Simulation summary

compound & space group & system & theory & remark & surface energy [J/m²] \\
\hline
PdRuIr2Te8 & P-1 & (010) surface & r2SCAN+rVV10 & - & 0.70 \\
rock-salt PbTe & No. 225 & (110) surface plane & r2SCAN meta-GGA & - & 0.28 \\
ordered Sr$_{0.5}$Ca$_{0.5}$O$_2$ & No. 123 & (111) surface plane & r2SCAN meta-GGA & perhaps lowered by a distortion & 0.62 \\
Pa$_4$CuTl$_{11}$F$_{32}$ & No. 8 & (110) surface plane & r2SCAN meta-GGA & - & 0.19 \\
LaAlN2 & P3121 & (02-21) surface & r2SCAN+rVV10 & may be polar & 1.98 \\
Mn3NiSb3 & Pnma & (001) surface & r2SCAN meta-GGA & - & 0.88 \\
Be10AlCl3F20 & C2 & (110) surface & r2SCAN meta-GGA & - & 0.17 \\
SnCs$_2$S$_3$ & No. 63 & (001) surface plane & r2SCAN meta-GGA & - & 0.16 \\
Pb8Bi9Te9 & C2/m & (11-1) surface & r2SCAN+rVV10 & - & 0.38 \\
TaZnSbO$_6$ & No. 102 & (103) surface plane & r2SCAN meta-GGA & - & 1.42 \\
TaKTe$_2$ & No. 194 & (10$\bar{1}$0) surface plane & r2SCAN+rVV10 & - & 0.46 \\
Mo$_7$TaGe$_4$Si$_{12}$ & No. 123 & (001) surface plane & r2SCAN meta-GGA & - & 1.54 \\
W$_2$La$_5$O$_{12}$ & No. 12 & (001) surface plane & r2SCAN+U+rVV10 & may be polar & 1.29 \\
PdNiTe & No. 129 & (001) surface plane, spin polarization neglected & r2SCAN+rVV10 & - & 0.70 \\
Sn$_3$Sc$_2$Ca$_3$ & No. 193 & (10$\bar{1}$2) surface plane & r2SCAN meta-GGA & - & 0.79 \\
Ir4Cu2Ga9 & R3 & (21-31) surface & r2SCAN meta-GGA & - & 1.30 \\
Hf$_6$RbSi$_6$Sb$_4$Te$_2$ & No. 139 & (001) surface plane & r2SCAN+rVV10 & - & 0.40 \\
SrCu2GeSe4 & Ama2 & (211) surface & r2SCAN meta-GGA & may be polar & 0.50 \\
Ba$_4$As$_2$Te & No. 122 & (211) surface plane & r2SCAN+rVV10 & may be polar & 0.68 \\
Al$_2$ScBO$_6$ & No. 62 & (021) surface plane & r2SCAN meta-GGA & - & 1.66 \\
CuP$_{15}$ & No. 14 & (001) surface plane & r2SCAN meta-GGA & - & 0.12 \\
In$_7$Pt$_2$Ca & No. 139 & (103) surface plane & r2SCAN meta-GGA & - & 0.80 \\
ordered Ge$_{0.25}$Si$_{0.75}$ & No. 166 & (10$\bar{1}$1) surface plane & r2SCAN meta-GGA & - & 1.37 \\
ordered In$_{0.75}$Ga$_{0.25}$Sb & No. 215 & (110) surface plane & r2SCAN+rVV10 & - & 0.57 \\